DFT results

Formula, Space group, Case, Functional, Remark, Result
MgPd7Sb2As2, C2/m, -, PBEsol, -, average DOS within approximately ±0.4 eV of the Fermi level 0.447 states/eV per atom
RuFeIr₄, Pmmm, -, HSE03, -, magnetic moment 0.5 μB/atom
Chevrel-phase Mo₃Se₄, -, "substitutional W impurity at the Mo site (W_Mo), 1 of 12 replaced", vdW-DF-C09, doubtful: it includes the strain energy of another functional's geometry, ΔE_sub 0.5 eV
NaHf2VF11, C2/m, "neutral F vacancy (site 1 of 5), 30-atom cell", r²SCAN, -, net spin magnetic moment per cell 7 μ_B; largest atomic spin magnetic moment 2.421 μ_B
In₂Al₃As₄Bi, I4̄m2, -, r²SCAN, -, average volume per atom 27 Å³/atom
KNa₂YCl₆, R3̄, -, TM, -, formation energy -2.2 eV per atom
indium arsenate, I4₁/amd, "(110)-oriented surface, 9.7 Å thick", HSE06, -, theoretical direct band gap 3.647 eV
Mg₃Y₄Ru₂, P2/m, "(110)-oriented surface, 3.4 Å thick", AM05, doubtful: it includes the strain energy of another functional's geometry, surface energy per unit area 1.3 J/m²
CaPtGa, P6̄m2, "(112̄0)-oriented surface, 6.4 Å thick", HSE06, -, work function 3.5 eV
MnZn₂N₃, Cmc2₁, -, r2SCAN+rVV10, not the ground state, magnetic moment 0.3 μB/atom
WMoSe₃Te, P3̄m1, "substitutional Sb impurity at the Se site (Sb_Se) (site 1 of 3), 1 of 24 replaced", HSE06+D3(BJ), -, theoretical largest E_g near the Fermi energy 0.285 eV; theoretical HOMO-LUMO gap 0.000 eV
PtBiSb, P2₁3, -, GAM, doubtful: it includes the strain energy of another functional's geometry, formation energy -0.1 eV per atom
K₂Sc₂TeSeS₂, Cm, -, r²SCAN, -, bulk elastic modulus 43 GPa
TiPd₆In, P4/mmm, "neutral In-on-Ti antisite defect (In_Ti), 32-atom cell, chemical potentials of the pure elements", HSE06, doubtful: it includes the strain energy of another functional's geometry, ΔE_f 1.0 eV
Ti₃Nb₂Ge₃, P6₃/mcm, "substitutional Hf impurity at the Ti site (Hf_Ti), 1 of 12 replaced", HSE06, doubtful: it includes the strain energy of another functional's geometry, ΔE_sub -0.2 eV
SrInP, P4/nmm, "(100)-oriented surface, 6.4 Å thick", TM, -, work function 3.7 eV
Ta₃Al, -, "slab model of the (010) surface, approximately 10 Å thick, indexed in the ordered unit cell, with Ga on the outermost Al sites", HSE12, -, work function 4.5 eV
Fe₅Ag₂Pt₂Ni, Pmm2, -, HSE06, doubtful: it includes the strain energy of another functional's geometry, formation energy -0.1 eV per atom
Co₃PtAl₄, Im3̄m, -, EAM (force field), -, ω_max(Γ) of the simulation cell 341.0 cm-1; CoAl–PtAl mixing energy (Pm3̄m endmembers as reference) 5.912 meV atom⁻¹
Ca4Ir, I41/amd, "(001) surface, 6.1 Å film", r²SCAN, -, average nearest-neighbor distance 2.743 angstrom; film thickness (nucleus to nucleus) 4.859 angstrom; minimum nearest-neighbour distance 2.650 angstrom
ordered Sn₀.₇₅Si₀.₂₅Se₂, C222, -, MACE-MPA-0 (machine-learned potential), -, ω_max(Γ) of the simulation cell 378.0 cm-1
MgB₂C₂, Pnnm, "neutral C-on-B antisite defect (C_B), 60-atom cell, chemical potentials of the pure elements", SevenNet-0 (machine-learned potential), -, ΔE_f 1.1 eV
LiCa₂TcH₆, Fm3̄m, -, AM05, -, theoretical largest E_g near the Fermi energy 1.889 eV; theoretical HOMO-LUMO gap 1.889 eV
ZrMn₂Pd₉, P4/mmm, "substitutional Ag impurity at the Pd site (Ag_Pd) (site 4 of 4), 1 of 18 replaced", PBEsol, -, ΔE_sub 0.5 eV
La4SnPbO10, P2/m, -, SCAN+rVV10, -, average volume per atom 14 Å³/atom
RuCl₂Br, Cc, "neutral vacant Ru site (Vac_Ru), 32-atom host supercell", r²SCAN, -, average DOS within approximately ±0.4 eV of the Fermi level 0.720 states/eV per atom
LaRuNiGa₂, P4/nmm, "(100)-oriented surface, 4.3 Å thick", HSE06, doubtful: it includes the strain energy of another functional's geometry, surface energy per unit area 1.1 J/m²
Y₅P₄S, I4/m, "(100)-oriented surface, 8.8 Å thick", TASK, -, average DOS within approximately ±0.2 eV of the Fermi level 0.207 states/eV per atom
scheelite-type calcium molybdate, -, "substitutional Co impurity at the Ca site (Co_Ca), dopant: Co, 10%", HSE06, -, unit cell dimension a 5.229 angstrom; lattice constant c 11.37 angstrom; ⟨d⟩ from the doped site to its 8 NNs 2.420 angstrom; relative change in volume per atom -1.199 %
ZnGa2SnN4, I-4, "neutral Sn-on-Zn antisite, 40-atom cell, from the pure elements", HSE06, doubtful: it includes the strain energy of another functional's geometry, ΔE_f 3.7 eV
YScCS, P6₃mc, "(112̄0)-oriented surface, 5.3 Å thick", HSE06, -, theoretical bandgap energy 1.1 eV
Sc₃AuGa₂, P4/mmm, -, PBEsol, -, average volume per atom 18 Å³/atom